{"compound": "La4Pd3Rh", "space_group": "Cm", "method": "r2SCAN meta-GGA", "calculated energy band gap [eV]": 0.0}
{"compound": "Pt₅Ru(110) surface", "space_group": "P4/mmm", "system": "3.9 Å film", "method": "DFT (PBEsol)", "calculated energy band gap [eV]": 0.0}
{"compound": "rh-indium sesquioxide(0001) surface", "system": "7.3 Å film", "method": "WC", "calculated energy band gap [eV]": 1.7, "experiment": "bulk In2O3 (corundum (α), R-3c): optical gap 3.7 eV"}
{"compound": "Sc5GeTe4", "space_group": "I4/m", "system": "(110) surface, 12.9 Å film", "method": "DFT-LDA", "calculated energy band gap [eV]": 0.0}
{"compound": "Rh₈W", "system": "(110)-oriented film, about 11 Å thick ({100} on the underlying cubic axes), with Co for the outermost Rh", "method": "HSE06 hybrid DFT", "calculated energy band gap [eV]": 0.0}
{"compound": "CuAgLa(001) surface", "space_group": "C2/m", "system": "11.5 Å film", "method": "DFT (PBEsol)", "calculated energy band gap [eV]": 0.0}
{"compound": "ferrous fluoride", "system": "(001)-oriented film, about 10 Å thick, with Br for the outermost F", "method": "HSE12s", "calculated energy band gap [eV]": 4.1}
{"compound": "Al₃Cu₂Sr₄", "space_group": "C2/m", "method": "HSE06 hybrid DFT", "calculated energy band gap [eV]": 0.0}
{"compound": "TbTlSe2", "space_group": "R-3m", "method": "HSE06 hybrid DFT", "remark": "doubtful", "calculated energy band gap [eV]": 1.4}
{"compound": "NiSrTeO₆(112̄0) surface", "space_group": "P312", "system": "7.5 Å film", "method": "HSE06 hybrid DFT", "remark": "doubtful: the cells may be in different spin or electronic states, so their differences needn't come from the stated change", "calculated energy band gap [eV]": 2.0}
{"compound": "PdV₅(100) surface", "space_group": "C2/m", "system": "13.3 Å film", "method": "r2SCAN meta-GGA", "calculated energy band gap [eV]": 0.0}
{"compound": "MoTa₄", "system": "(100)-oriented film, about 11 Å thick ({210} on the underlying cubic axes), with Zr for the outermost Ta", "method": "HISS", "calculated energy band gap [eV]": 0.0}